Computed values

crystal & symmetry & case & method & remark & result \\
\hline
monoclinic Mg$_{2}$VO$_{3}$ & C2/m & - & HISS & - & electron band mass 0.40 m0 \\
tetragonal Sc$_{2}$FeAl$_{4}$Ga$_{2}$ & I4/mmm & - & MS-PBEl & - & mean atomic volume 17.4 A^3/atom \\
Au3Cu & Pm-3m & +2% biaxial strain in the (110) plane & PBEsol & doubtful & electronic density of states near the Fermi level (within about 0.2 eV) 0.328 states/eV per atom; average Fermi velocity 8.395 10⁵ m/s \\
hexagonal MoCoGe & P6$_{3}$mc & pressure: 6 GPa & PET-OMat-S (machine-learned potential) & - & enthalpy relative to the Pnma phase 94.28 meV atom⁻¹ \\
Sn2HfH8 & C2/m & - & vdW-DF2 & - & theoretical band gap 0.00 eV \\
tetragonal niobium(II) sulfide & I4$_{1}$md & - & RPA@r²SCAN & - & formation energy -1.13 eV atom⁻¹ \\
tetragonal Rh$_{6}$IrPt & P4/mmm & - & PBEsol+SOC & - & electronic density of states near the Fermi level (within about 0.2 eV) 1.289 states/eV per atom \\
monoclinic ordered PbS$_{0.75}$Te$_{0.25}$ & C2/c & - & r²SCAN & doubtful: it includes the strain energy of another functional's geometry & formation energy -0.60 eV atom⁻¹ \\
monoclinic TaSn$_{2}$PtS$_{8}$ & P2/m & (001)-plane biaxial strain: +0.5% & r²SCAN+rVV10 & - & mean atomic volume 21.6 A^3/atom \\
Pt2PdFe9 & P4/mmm & - & PBEsol+SOC & - & theoretical band gap 0.00 eV \\
Al3Se2S & C2/m & C2/m order & SG4 & doubtful: it includes the strain energy of another functional's geometry & relative energy vs. Immm ordering 0.257 meV atom⁻¹ \\
monoclinic Pb$_{3}$Sn$_{2}$HgTe$_{6}$ & C2/m & - & PBEsol & - & bulk elastic modulus 46 GPa \\
hexagonal SrPtNi$_{4}$ & P$\bar{6}$m2 & - & OFR2 & - & magnetization M 0.36 μB per atom \\
trigonal TlNiAlF$_{6}$ & P312 & (0001)-plane biaxial strain: +3.6%, cell clamped out of plane & HSE06 & doubtful: two programs disagree under PBEsol & theoretical band gap 5.90 eV \\
orthorhombic aluminium tetraoxycarbide & Cmc2$_{1}$ & (001)-plane biaxial strain: +2% & PBEsol & - & ⟨σ$_{∥}$⟩ (tension positive) 4.632 GPa \\
cubic CrIr$_{3}$ & Pm$\bar{3}$m & - & PBEsol & - & magnetization M 0.30 μB per atom \\